compound	method	remark	result
the gas-phase oxidative addition RhCl(PF3)2 + HI → RhHClI(PF3)2	PBE0-D3(BJ)//ωB97X-D3(BJ)	the same calculation in ωB97M-V missed its lab check on transition metals' reaction enthalpies	ΔHr(T = 298 K) -100.5 kJ mol⁻¹
interstitial H in amorphous In-Ga oxide (In:Ga = 2:1)	HSE06 (relaxed in HSE06)	a learned potential made the glass; not checked against measurements	site-to-site standard deviation of the minimum single-hop proton migration barrier to another O, q = +1 0.27 eV